Computed values

formula	symmetry	case	theory	remark	result
o-hafnium oxide	Pca21, orthorhombic	Y–Al complex (Y(Hf)–Al(Hf)), charge -1, spin 1/2, about C1 symmetry, nucleus: Hf with 7 O at 2.06 to 2.30 Å, 3.58 Å from the atom with the most spin	DFT-HSE06	this charge is never the stable one; the electron may be partly the host's own	∫(ρ↑ − ρ↓) dV over the atom's Voronoi cell -0.001 electrons; d-projected spin magnetization within the atom's PAW sphere -0.002 electrons
4H-silicon carbide	-	Pt atom occupying a Si lattice site (Pt(Si)), 4H polytype, charge 0, spin 1, on the hexagonal site of Si, about Cs symmetry, nucleus: C with 3 Si at 1.85 to 1.90 Å and 1 Pt at 2.03 Å, 2.03 Å from the atom with the most spin, mean of 2 alike	r2SCAN on HSE06 geometries	the ground state is unsure	∫(ρ↑ − ρ↓) dV over the atom's Voronoi cell 0.132 electrons
monoclinic zirconia	P21/c, monoclinic	Nb–N complex (Nb(Zr)–N(O)), charge +1, spin 1/2, on the O site with 3 Zr at a mean 2.09 Å, about C1 symmetry, nucleus: Zr with 6 O at 2.03 to 2.27 Å and 1 N at 2.25 Å, 2.25 Å from the atom with the most spin	DD-PBE0 on HSE06 geometries	this charge is never the stable one	∫(ρ↑ − ρ↓) dV over the atom's Voronoi cell -0.007 electrons
silicon (Si)	-	Ga–Au complex (Ga(Si)–Au(Si)), charge -1, spin 1/2, about Cs symmetry, nucleus: Ga with 3 Si at 2.39 Å and 1 Au at 2.65 Å, part of the defect, 3.89 Å from the atom with the most spin	r2SCAN on HSE06 geometries	-	∫(ρ↑ − ρ↓) dV over the atom's Voronoi cell 0.009 electrons
ordered Hf0.5Zr0.5O2	Pc, monoclinic	vacancy–W complex (v(O)–W(Hf)), polar orthorhombic phase, Hf and Zr in alternate (001) planes, charge +3, spin 1/2, on the O site with 2 Hf and 2 Zr at a mean 2.19 Å, about C1 symmetry, nucleus: Hf with 7 O at 1.98 to 2.83 Å, 3.96 Å from the atom with the most spin	PBEsol on HSE06 geometries	-	∫(ρ↑ − ρ↓) dV over the atom's Voronoi cell 0.007 electrons